First-principles data

rhombohedral Rb₂SBr₃I₃ (No. 160), +4.5% shear strain between [0001] and [1-100] by DFT (LDA) -> E_strain 1.208 meV/atom, shear stress 0.410 GPa